Simulation summary

When tin-doped ZrO$_{2}$ in the polar Pca2_1 phase, Sn on 12.5% of cation sites (fully relaxed, single Zr$_{28}$Sn$_{4}$O$_{64}$ SQS) is calculated with DFT-r2SCAN (remark: not checked against measurements), the Hill average of the bulk modulus, K$_{H}$ is 149 GPa and the shear modulus (Voigt–Reuss–Hill average) is 94 GPa.
When HfO$_{2}$ in the tetragonal P42/nmc phase with 6.25% lanthanum and 6.25% niobium substitution on the cation sublattice (fully relaxed, single Hf$_{28}$La$_{2}$Nb$_{2}$O$_{64}$ SQS) is calculated with r2SCAN+rVV10 (remark: not checked against measurements; the tetragonal cell is distorted, and is tetragonal only on average), the Hill average of the bulk modulus, K$_{H}$ is 201 GPa and the shear modulus (Voigt–Reuss–Hill average) is 53 GPa.
When monoclinic (P21/c) Hf$_{0.5}$Zr$_{0.5}$O$_{2}$ with Al on 12.5% and Ge on 6.25% of cation sites and compensating vacancies on 3.12% of O sites (fully relaxed, single Hf$_{13}$Zr$_{13}$Al$_{4}$Ge$_{2}$O$_{62}$ SQS) is calculated with r2SCAN+rVV10 (remark: not checked against measurements), the Hill average of the bulk modulus, K$_{H}$ is 180 GPa and the shear modulus (Voigt–Reuss–Hill average) is 78 GPa.
We ran DFT-PBEsol on polar orthorhombic (Pca21) Hf0.5Zr0.5O2 with La on 3.12% of the cation sites and Ta on 3.12% of the cation sites (stress-free, one quasi-random Hf15Zr15LaTaO64 cell) (remark: not checked against measurements) and found that its Hill average of the bulk modulus, K$_{H}$ is 207 GPa and its shear modulus (Voigt–Reuss–Hill average) is 104 GPa.
When P21/c HfO$_{2}$ co-doped with 12.5% Ta on the cation sublattice and 6.25% N on the anion sublattice (fully relaxed, single Hf$_{28}$Ta$_{4}$O$_{60}$N$_{4}$ SQS) is calculated with r2SCAN+rVV10 (remark: not checked against measurements), the Hill average of the bulk modulus, K$_{H}$ is 215 GPa and the shear modulus (Voigt–Reuss–Hill average) is 107 GPa.
We ran r2SCAN+rVV10 on monoclinic (P21/c) Hf$_{0.5}$Zr$_{0.5}$O$_{2}$ with Y on 12.5% and Ge on 6.25% of cation sites and compensating vacancies on 3.12% of O sites (fully relaxed, single Hf$_{13}$Zr$_{13}$Y$_{4}$Ge$_{2}$O$_{62}$ SQS) (remark: not checked against measurements) and found that its Hill average of the bulk modulus, K$_{H}$ is 154 GPa and its shear modulus (Voigt–Reuss–Hill average) is 84 GPa.
When polar orthorhombic (Pca21) Hf0.5Zr0.5O2 with Y on 12.5% of the cation sites and W on 6.25% of the cation sites (stress-free, one quasi-random Hf13Zr13Y4W2O64 cell) is calculated with DFT (LDA) (remark: not checked against measurements), the Hill average of the bulk modulus, K$_{H}$ is 208 GPa and the shear modulus (Voigt–Reuss–Hill average) is 102 GPa.
We ran DFT-r2SCAN on polar Pca2₁ ZrO$_{2}$ containing Tm on 18.8% of cation sites together with compensating O-site vacancies on 4.69% of O sites (fully relaxed, single Zr$_{26}$Tm$_{6}$O$_{61}$ SQS) (remark: not checked against measurements; the polar phase is strongly distorted) and found that its Hill average of the bulk modulus, K$_{H}$ is 188 GPa and its shear modulus (Voigt–Reuss–Hill average) is 81 GPa.